Calculated properties

Compound & Symmetry & Method & Result \\
\hline
CrVNb6 & No. 139 & r2SCAN & magnetic polarization J 0.009 T; spin polarization at the Fermi level 5 % \\
Sn2BaO3 & No. 52 & r2SCAN & d_NN(Sn–O) 2.06 angstrom; d_NN(Ba–O) 2.65 angstrom \\
NiMnO2(OH) & Cmc21 & r2SCAN+U & d_NN(O–H) 1.00 angstrom; d_NN(Mn–O) 1.91 angstrom; d_NN(Ni–O) 2.03 angstrom \\
RhPd2Zn3Ga3 & P-62m & r2SCAN & spectral reflectance R(λ) at 450 nm 50 %; spectral reflectance R(λ) at 550 nm 60 %; spectral reflectance R(λ) at 633 nm 59 %; spectral reflectance R(λ) at 650 nm 60 % \\
GaAuCaSr & No. 38 & r2SCAN & d_NN(Au–Ga) 2.67 angstrom; d_NN(Ca–Au) 3.14 angstrom; d_NN(Sr–Ga) 3.28 angstrom \\
NiPd2Ga8 & C2/m & r2SCAN & electronic DOS at the Fermi energy 0.26 per eV per atom \\
CuTiSiAs & No. 129 & r2SCAN & unsigned quadrupole coupling constant (QCC) of As 88.4 MHz; highest nuclear quadrupole resonance frequency of arsenic 44.2 MHz \\
NiCl2·6H2O & C2/m & r2SCAN+U+rVV10 & Bader partial charge averaged over Ni sites 1.34 e; Bader partial charge averaged over O sites -1.24 e; Bader partial charge averaged over H sites 0.63 e; Bader partial charge averaged over Cl sites -0.71 e \\